DFT results

1. gas-phase reaction AlH3 + H2S → AlH2(SH) + H2: ωB97M-V//PBE0-D3(BJ) (remark: not checked against measurements; the barrier from the reactants' complex may be much higher) ΔH^‡ at 298 K for one step, referenced to isolated reactants 3.4 kJ mol⁻¹, one-step free-energy barrier at T = 298 K and p = 1 bar, measured from the isolated reactants 42 kJ mol⁻¹, one-step free-energy barrier at T = 500 K and p = 1 bar, measured from the isolated reactants 68 kJ mol⁻¹, one-step free-energy barrier at T = 700 K and p = 1 bar, measured from the isolated reactants 94 kJ mol⁻¹
2. free pair of neutral lithium and chromium atoms, classical trajectories on the repulsive branch of the lowest potential curve found, at the stated c.m. energy: scalar-relativistic Hartree-Fock (remark: not checked against measurements) momentum-transport cross section for collisions at 100 eV 1.60 Å², momentum-transport cross section for collisions at 300 eV 0.753 Å², momentum-transport cross section for collisions at 1000 eV 0.298 Å², momentum-transport cross section for collisions at 3000 eV 0.109 Å²
3. gaseous AlCl2(NSi2H6), name: dichloro(disilylamido)aluminium: B2GP-PLYP-D3(BJ)//ωB97X-D3(BJ) (remark: not checked against measurements) adiabatic ionisation energy 9.48 eV, adiabatic EA 1.13 eV, vertical detachment energy (VDE) of the anion 2.47 eV
4. HBr-induced splitting of In(OH)2(H2O)-SbH2 (InSb model cluster) at its In–Sb bond under aqueous conditions, adduct-free direct pathway, 1 M etchant as a preformed complex, 3 added explicit waters: PBE0-D3(BJ)/SMD//B3LYP-D4 (remark: this method missed its lab check; a lower path may exist; the metal has fewer neighbors than in many solids, so may react far more easily than its film; the metal may hold too few waters; ωB97M-V's barriers on metals are below measured ones) Δ‡G at 25 °C (greatest increase from the reactants or any preceding local minimum, counting those off the path) 144.5 kJ mol⁻¹, log10 k (Eyring, per bond, k in s⁻¹, 25 °C, 1 M preassociated etchant) -12.5
5. amorphous Al2O3 between TaN(001) electrodes, N atom (bonded to 5 Ta at 2.18 to 2.29 Å; in the electrode's outer plane) in a stack: r2SCAN (remark: one small model of the interface; the stack has a lower, rebuilt form) N Bader charge (ground state) -1.77 e
6. gas-phase dissociation BCl3(OH2)⁻ (in loosely held pieces) → BCl2(OH2)⁻ (as loosely held pieces) + Cl: ωB97M-V//ωB97X-D3(BJ) (remark: not checked against measurements) reaction energy for dissociation at 0 K 4.33 eV
7. the gas-phase reaction CoCl2(CO) → CoCl2 + CO: a collision-limit estimate on CCSD(T)//PBE0-D3(BJ) (remark: not checked against measurements; a ground state's spin is unsure; the program warned about an electronic state) maximum possible log10 k∞ at 200 °C, k∞ in s⁻¹ 11.9, maximum possible log10 k∞ at 300 °C, k∞ in s⁻¹ 12.6, maximum possible log10 k∞ at 400 °C, k∞ in s⁻¹ 13.1
8. m-HfO2(-111) chlorinated to 9.2 Cl per nm², reaction Hf* + 4 Cl* + 2 Hhfac(g) → Hf vacancy + HfCl2(hfac)2(g) + 2 HCl(g) at a top Hf atom (originally bonded to 4 O and 3 Cl), 1.31 nm² slab cell: rev-vdW-DF2//r²SCAN+rVV10 (remark: r2SCAN+rVV10 missed its lab check on which materials etch; includes the strain of a crowded layer; may include a rearrangement of the surface) energy change of the overall reaction per etched atom 0.11 eV